{"compound": "rhombohedral BaCoF6", "space_group": "R-3m", "method": "PBEsol", "remark": "doubtful", "elastic tensor component C44 [GPa]": 17.72, "isotropic Poisson ratio (VRH)": 0.319, "longitudinal wave velocity of the polycrystalline aggregate [km s⁻¹]": 4.269, "isotropic aggregate VS [km s⁻¹]": 2.199, "Debye temperature (elastic) [K]": 309.3}
{"compound": "rhombohedral TaNb2C2", "space_group": "R-3m", "system": "(11-20) slab, 4.7 Å film", "method": "HSE06", "N(E) within ~0.2 eV of EF [states/eV per atom]": 0.535}
{"compound": "tetragonal RuNi2Cu2Al5", "space_group": "P4/mmm", "method": "r²SCAN", "atomic volume [Å^3/atom]": 13}
{"compound": "orthorhombic FrCuO", "space_group": "Cmcm", "system": "fluorine replacing oxygen, 12.5% F", "method": "HSE06", "remark": "doubtful", "cell spin magnetic moment [μ_B]": 0.015, "maximum local spin moment [μ_B]": 0.001}
{"compound": "rhombohedral Al3B2P5", "space_group": "R3m", "system": "neutral interstitial boron, 30-atom cell", "method": "r²SCAN", "greatest distance moved by any host atom [Å]": 0.819}
{"compound": "trigonal NiCu5Al4", "space_group": "P3m1", "system": "tin replacing aluminum (site 1 of 4), 8.33% Sn", "method": "r²SCAN", "remark": "doubtful: the cells may be in different spin or electronic states, so their differences needn't come from the stated change", "N(E) within ~0.4 eV of EF [states/eV per atom]": 0.435}
{"compound": "CsCaI3", "space_group": "R-3c", "system": "(10-10) surface, 10.0 Å film", "method": "r²SCAN", "electron affinity χ [eV]": 1.9}
{"compound": "monoclinic La2PtPdAsP", "space_group": "Cm", "method": "MACE-MPA-0 (machine-learned potential)", "isotropic aggregate VS [km s⁻¹]": 2.041, "Debye temperature (elastic) [K]": 243.1}
{"compound": "rhombohedral Ga5N2PAs2", "space_group": "R3m", "method": "PET-OMat-S (machine-learned potential)", "remark": "without LO-TO splitting", "highest-frequency Γ mode without LO–TO splitting [1/cm]": 579}
{"compound": "hexagonal Pd6Sb2P", "space_group": "P-62m", "system": "(10-10) slab, 6.0 Å film", "method": "HSEsol", "N(E) within ~0.2 eV of EF [states/eV per atom]": 0.223}
{"compound": "orthorhombic FeB4", "method": "v2-sregTM", "N(E) within ~0.4 eV of EF [states/eV per atom]": 0.347}
{"compound": "trigonal Nb4VC2N3", "space_group": "P3m1", "system": "neutral carbon vacancy defect (next to 3 Nb and 3 V), 40-atom cell, from the pure elements", "method": "PBEsol", "energy of formation [eV]": 1.6}